Calculated properties

trigonal AlSi6C6NH (P-3m1), orbitals: Al C H N Si
functional: r2SCAN+rVV10
monolayer CBM C(s) fraction: 5 %
C p-orbital character of the CBM in the freestanding monolayer: 5 %
monolayer CBM H(s) fraction: 23 %
monolayer CBM N(s) fraction: 2 %
N p-orbital character of the CBM in the freestanding monolayer: 1 %
monolayer CBM Si(s) fraction: 0.00 %